First-principles data

- monoclinic HfO2 (P21/c), P on O's site, on the O site with 3 Hf neighbours at a mean 2.08 Å, net spin 1 μB at charge +2 and 0 μB at charge +1, in a metastable form at charge +1: DD-r2SCAN (remark: it has rearranged away from the named sites; one charge is never the lowest (negative U); such values missed their lab check) emission linewidth at 0 K for electron capture by the +2 charge state 0.51 eV
- alpha-quartz silica (P3_221, No. 154), Cu substitutional on Si, M_tot = 2 μ_B at q = -1, M_tot = 1 μ_B at q = -2: r²SCAN (remark: such values missed their lab check) emission linewidth at 0 K for electron capture by the -1 charge state 0.58 eV, full width at half maximum of the emission band at 0 K for hole capture at charge -2 0.57 eV
- IGZO (P2/m, No. 10), Mn substitutional on Ga, no cation disorder, net spin moment per supercell 3 μB in charge state +1 and 4 μB in charge state 0: HISS (remark: such values missed their lab check) emission linewidth at 0 K for electron capture by the +1 charge state 0.60 eV
- gallium nitride, Pd substitutional on Ga, M_tot = 3 μ_B at q = 0, M_tot = 2 μ_B at q = -1: DD-r2SCAN (remark: such values missed their lab check) emission linewidth at 0 K for electron capture by the 0 charge state 0.40 eV, full width at half maximum of the emission band at 0 K for hole capture at charge -1 0.38 eV